AgAlSbS4 [Imma, #74] was studied in r2SCAN, where its calculated band gap with spin-orbit coupling equals 0.00 eV.
Sc3ZnO [C2/m, #12] was studied in r2SCAN, where its elastic constant (C46) equals -9.4 GPa.